Calculated properties

* RbLaPbF6 [P3]: GGA-PBEsol atomic volume 15.9 Å³ per atom